DFT results

a-Ge–Sb–Te–S (28 at.% Ge, 40 at.% Sb, 17 at.% Te and 15 at.% S) by r²SCAN+rVV10 (remark: a learned potential made the glass) → density (d) 5.341 g/cc, modulus of elasticity in tension 29.9 GPa, mean coordination 3.06, average bond length 2.676 Å, formation energy per atom 0.0341 eV/atom
amorphous Ge31Sb25Se34.8Te9.2 by a learned potential → mass per unit volume 5.150 g/cc, atomic number density ρ0 33.64 atoms/nm³, mean coordination number ⟨r⟩ 3.04
a-Si–Se (44 at.% Si and 56 at.% Se) by r²SCAN+rVV10 (remark: a learned potential made the glass) → density (d) 3.191 g/cc, modulus of elasticity in tension 23.2 GPa, mean coordination 2.88, average bond length 2.310 Å, formation energy per atom -0.291 eV/atom
a-TiNbTaOx (Ti:Nb:Ta = 50:40:10) by r²SCAN+rVV10 (remark: a learned potential made the glass) → density (d) 4.642 g/cc, modulus of elasticity in tension 104 GPa, avg. CN of cations 5.63, average bond length 1.949 Å, formation energy per atom -3.07 eV/atom
a-LaHfZrSiOx (La:Hf:Zr:Si = 31:30:24:15) by r²SCAN+rVV10 (remark: a learned potential made the glass) → density (d) 6.468 g/cc, modulus of elasticity in tension 106 GPa, avg. CN of cations 6.19, average bond length 2.207 Å, formation energy per atom -3.64 eV/atom
amorphous Ge45Se36Te19 by r²SCAN+rVV10 (remark: a learned potential made the glass) → density (d) 4.980 g/cc, modulus of elasticity in tension 27.8 GPa, mean coordination 2.88, average bond length 2.548 Å, formation energy per atom -0.0821 eV/atom
a-SiZrBOx (Si:Zr:B = 59:24:17) by r²SCAN+rVV10 (remark: a learned potential made the glass) → density (d) 2.888 g/cc, modulus of elasticity in tension 61.7 GPa, avg. CN of cations 4.23, average bond length 1.734 Å, formation energy per atom -3.04 eV/atom
Co–Nb–Hf–Si metallic glass (55 at.% Co, 20 at.% Nb, 10 at.% Hf and 15 at.% Si) by DFT (r2SCAN) (remark: a learned potential made the glass) → density (d) 9.152 g/cc, mean coordination 12.2, average bond length 2.659 Å, formation energy per atom -0.184 eV/atom
a-HfMgOx (Hf:Mg = 57:43) by r²SCAN+rVV10 (remark: a learned potential made the glass) → density (d) 7.463 g/cc, modulus of elasticity in tension 147 GPa, avg. CN of cations 5.75, average bond length 2.075 Å, formation energy per atom -3.45 eV/atom
Fe–Co–Si–B metallic glass (56 at.% Fe, 16 at.% Co, 16 at.% Si and 12 at.% B) by DFT (r2SCAN) (remark: a learned potential made the glass) → density (d) 7.084 g/cc, mean coordination 12.1, average bond length 2.489 Å, formation energy per atom -0.0675 eV/atom
amorphous Hf65Ta21Sc7Ti7 oxide by r²SCAN+rVV10 (remark: a learned potential made the glass) → density (d) 8.564 g/cc, modulus of elasticity in tension 132 GPa, avg. CN of cations 6.27, average bond length 2.073 Å, formation energy per atom -3.54 eV/atom
a-Ga–Ge–Se (12 at.% Ga, 25 at.% Ge and 63 at.% Se) by r²SCAN+rVV10 (remark: a learned potential made the glass) → density (d) 4.438 g/cc, modulus of elasticity in tension 23.0 GPa, mean coordination 2.83, average bond length 2.398 Å, formation energy per atom -0.316 eV/atom
a-In-Zn-Ga-O (cation ratio In:Zn:Ga = 56:36:8) by r²SCAN+rVV10 (remark: a learned potential made the glass) → density (d) 6.448 g/cc, modulus of elasticity in tension 106 GPa, avg. CN of cations 5.12, average bond length 2.092 Å, formation energy per atom -1.73 eV/atom
a-SiLiNaOx (Si:Li:Na = 71:17:12) by r²SCAN+rVV10 (remark: a learned potential made the glass) → density (d) 2.308 g/cc, modulus of elasticity in tension 60.9 GPa, avg. CN of cations 4.06, average bond length 1.807 Å, formation energy per atom -2.85 eV/atom
amorphous Al67B33 oxynitride with 38% N by r²SCAN+rVV10 (remark: a learned potential made the glass) → density (d) 2.854 g/cc, modulus of elasticity in tension 168 GPa, avg. CN of cations 3.96, average bond length 1.743 Å, formation energy per atom -2.26 eV/atom
amorphous Si65Ba35 oxynitride with 55% N by r²SCAN+rVV10 (remark: a learned potential made the glass) → density (d) 4.053 g/cc, modulus of elasticity in tension 90.7 GPa, avg. CN of cations 5.18, average bond length 2.288 Å, formation energy per atom -2.03 eV/atom